When monoclinic V4MgO8 (No. 5) is calculated with r²SCAN+U, the electron DOS effective mass is 5.7 m0, the CB effective density of states at 300 K is 3.4e+20 cm⁻³, the CB1–CB2 separation within the CBM spin channel is 0.02 eV, the hole effective mass is 27 m0, the DOS effective mass m*_DOS (holes) is 20 m0 and the VB effective density of states at 300 K is 2.2e+21 cm⁻³.
When MnF4 (Pnma) is calculated with r²SCAN+U+rVV10, the electron DOS effective mass is 5.9 m0, the CB effective density of states at 300 K is 3.6e+20 cm⁻³, the CB1–CB2 separation within the CBM spin channel is 0.00 eV, the hole effective mass is 19 m0, the DOS effective mass m*_DOS (holes) is 24 m0 and the VB effective density of states at 300 K is 2.9e+21 cm⁻³.
We ran r²SCAN on Rb2Gd4Cu4S9 (C2/m) and found that its electron DOS effective mass is 1.5 m0, its CB effective density of states at 300 K is 4.5e+19 cm⁻³, its CB1–CB2 separation within the CBM spin channel is 0.62 eV, its hole effective mass is 1.6 m0, its DOS effective mass m*_DOS (holes) is 2.0 m0 and its VB effective density of states at 300 K is 7e+19 cm⁻³.
We ran r²SCAN+rVV10 on monoclinic Sr2OIBr (No. 12) and found that its electron DOS effective mass is 0.38 m0, its CB effective density of states at 300 K is 5.8e+18 cm⁻³, its gap to the next-higher conduction band is 0.23 eV, its hole effective mass is 5.2 m0, its DOS effective mass m*_DOS (holes) is 12 m0 and its VB effective density of states at 300 K is 9.9e+20 cm⁻³.
We ran r²SCAN on tetragonal Cu2CeLaO2Se2 (No. 99) and found that its electron DOS effective mass is 1.4 m0, its CB effective density of states at 300 K is 4.3e+19 cm⁻³, its CB1–CB2 separation within the CBM spin channel is 0.07 eV, its E_CBM(opposite spin) − E_CBM is 0.39 eV, its DOS effective mass m*_DOS (holes) is 12 m0 and its VB effective density of states at 300 K is 1.1e+21 cm⁻³.
We ran r²SCAN on monoclinic AcSr2SbO6 (No. 14) and found that its electron DOS effective mass is 0.40 m0, its CB effective density of states at 300 K is 6.3e+18 cm⁻³, its gap to the next-higher conduction band is 0.25 eV, its hole effective mass is 2.3 m0, its DOS effective mass m*_DOS (holes) is 2.7 m0 and its VB effective density of states at 300 K is 1.1e+20 cm⁻³.
We ran r²SCAN+rVV10 on orthorhombic TaCs3Te2S2 (No. 42) and found that its electron DOS effective mass is 1.1 m0, its CB effective density of states at 300 K is 3e+19 cm⁻³, its gap to the next-higher conduction band is 0.20 eV, its hole effective mass is 1.9 m0, its DOS effective mass m*_DOS (holes) is 4.0 m0 and its VB effective density of states at 300 K is 2e+20 cm⁻³.
When orthorhombic SnAsO4F (No. 62) is calculated with r²SCAN, the electron DOS effective mass is 0.38 m0, the CB effective density of states at 300 K is 6e+18 cm⁻³, the gap to the next-higher conduction band is 2.08 eV, the hole effective mass is 3.8 m0, the DOS effective mass m*_DOS (holes) is 4.3 m0 and the VB effective density of states at 300 K is 2.2e+20 cm⁻³.
When Sr2SnSbAs (P21/m) is calculated with r²SCAN+rVV10, the electron DOS effective mass is 0.29 m0, the CB effective density of states at 300 K is 3.9e+18 cm⁻³, the gap to the next-higher conduction band is 0.63 eV, the hole effective mass is 1.8 m0, the DOS effective mass m*_DOS (holes) is 3.1 m0 and the VB effective density of states at 300 K is 1.4e+20 cm⁻³.
We ran r²SCAN on hexagonal ZrCs2Ge3O9 (No. 176) and found that its electron DOS effective mass is 0.48 m0, its CB effective density of states at 300 K is 8.5e+18 cm⁻³, its gap to the next-higher conduction band is 1.10 eV, its hole effective mass is 5.4 m0, its DOS effective mass m*_DOS (holes) is 11 m0 and its VB effective density of states at 300 K is 9.2e+20 cm⁻³.
We ran r²SCAN+rVV10 on triclinic C14H28MnN2O12S2 (No. 2) and found that its electron DOS effective mass is 3.1 m0, its CB effective density of states at 300 K is 1.4e+20 cm⁻³, its CB1–CB2 separation within the CBM spin channel is 0.27 eV, its E_CBM(opposite spin) − E_CBM is 0.00 eV, its DOS effective mass m*_DOS (holes) is 13 m0 and its VB effective density of states at 300 K is 1.2e+21 cm⁻³.
We ran r²SCAN on Cs2SrNb2O7 (C2/m) and found that its electron DOS effective mass is 1.3 m0, its CB effective density of states at 300 K is 3.6e+19 cm⁻³, its gap to the next-higher conduction band is 0.08 eV, its hole effective mass is 3.3 m0, its DOS effective mass m*_DOS (holes) is 7.5 m0 and its VB effective density of states at 300 K is 5.1e+20 cm⁻³.
When tetragonal HfMgLi2O4 (No. 119) is calculated with r²SCAN, the electron DOS effective mass is 1.1 m0, the CB effective density of states at 300 K is 3.1e+19 cm⁻³, the gap to the next-higher conduction band is 1.05 eV, the hole effective mass is 1.6 m0, the DOS effective mass m*_DOS (holes) is 4.2 m0 and the VB effective density of states at 300 K is 2.2e+20 cm⁻³.
When Ag2Co3(P2O7)2 (P-1) is calculated with r²SCAN+U, the electron DOS effective mass is 0.96 m0, the CB effective density of states at 300 K is 2.4e+19 cm⁻³, the CB1–CB2 separation within the CBM spin channel is 0.73 eV, the hole effective mass is 8.7 m0, the DOS effective mass m*_DOS (holes) is 5.9 m0 and the VB effective density of states at 300 K is 3.6e+20 cm⁻³.
When monoclinic Be2K2O3 (No. 14) is calculated with r²SCAN, the electron DOS effective mass is 0.50 m0, the CB effective density of states at 300 K is 8.9e+18 cm⁻³, the gap to the next-higher conduction band is 1.46 eV, the hole effective mass is 2.3 m0, the DOS effective mass m*_DOS (holes) is 2.6 m0 and the VB effective density of states at 300 K is 1.1e+20 cm⁻³.
When orthorhombic VTiMg14O16 (No. 47) is calculated with r²SCAN+U, the electron DOS effective mass is 0.37 m0, the CB effective density of states at 300 K is 5.7e+18 cm⁻³, the CB1–CB2 separation within the CBM spin channel is 0.30 eV, the hole effective mass is 26 m0, the DOS effective mass m*_DOS (holes) is 17 m0 and the VB effective density of states at 300 K is 1.8e+21 cm⁻³.
We ran r²SCAN+rVV10 on (NH4)2TeBr6 (Fm-3m) and found that its electron DOS effective mass is 0.94 m0, its CB effective density of states at 300 K is 2.3e+19 cm⁻³, its gap to the next-higher conduction band is 1.26 eV, its hole effective mass is 1.5 m0, its DOS effective mass m*_DOS (holes) is 7.3 m0 and its VB effective density of states at 300 K is 4.9e+20 cm⁻³.
We ran r²SCAN+rVV10 on SrIn2S4 (Fddd) and found that its electron DOS effective mass is 0.30 m0, its CB effective density of states at 300 K is 4.2e+18 cm⁻³, its gap to the next-higher conduction band is 0.49 eV, its hole effective mass is 1.2 m0, its DOS effective mass m*_DOS (holes) is 2.2 m0 and its VB effective density of states at 300 K is 8.1e+19 cm⁻³.
We ran r²SCAN+rVV10 on orthorhombic PtNaCsSb2 (No. 63) and found that its electron DOS effective mass is 2.0 m0, its CB effective density of states at 300 K is 7.2e+19 cm⁻³, its gap to the next-higher conduction band is 0.00 eV, its hole effective mass is 0.68 m0, its DOS effective mass m*_DOS (holes) is 1.7 m0 and its VB effective density of states at 300 K is 5.7e+19 cm⁻³.
We ran r²SCAN+rVV10 on monoclinic SnC2O4 (No. 15) and found that its electron DOS effective mass is 8.0 m0, its CB effective density of states at 300 K is 5.7e+20 cm⁻³, its gap to the next-higher conduction band is 0.02 eV, its hole effective mass is 1.9 m0, its DOS effective mass m*_DOS (holes) is 8.1 m0 and its VB effective density of states at 300 K is 5.8e+20 cm⁻³.
When trigonal Ti5Na4O12 (No. 147) is calculated with r²SCAN, the electron DOS effective mass is 7.9 m0, the CB effective density of states at 300 K is 5.6e+20 cm⁻³, the gap to the next-higher conduction band is 0.00 eV, the hole effective mass is 3.2 m0, the DOS effective mass m*_DOS (holes) is 12 m0 and the VB effective density of states at 300 K is 1e+21 cm⁻³.
When monoclinic MnZnSi2O6 (No. 15) is calculated with r²SCAN+U, the electron DOS effective mass is 0.46 m0, the CB effective density of states at 300 K is 7.9e+18 cm⁻³, the CB1–CB2 separation within the CBM spin channel is 1.52 eV, the hole effective mass is 20 m0, the DOS effective mass m*_DOS (holes) is 12 m0 and the VB effective density of states at 300 K is 1.1e+21 cm⁻³.
We ran r²SCAN+rVV10 on monoclinic C13H18N2OS (No. 9) and found that its electron DOS effective mass is 15 m0, its CB effective density of states at 300 K is 1.4e+21 cm⁻³, its gap to the next-higher conduction band is 0.00 eV, its hole effective mass is 4.5 m0, its DOS effective mass m*_DOS (holes) is 5.5 m0 and its VB effective density of states at 300 K is 3.2e+20 cm⁻³.
We ran r²SCAN on trigonal NpAc3P2N8 (No. 164) and found that its electron DOS effective mass is 7.5 m0, its CB effective density of states at 300 K is 5.2e+20 cm⁻³, its CB1–CB2 separation within the CBM spin channel is 0.11 eV, its hole effective mass is 0.81 m0, its DOS effective mass m*_DOS (holes) is 1.3 m0 and its VB effective density of states at 300 K is 3.8e+19 cm⁻³.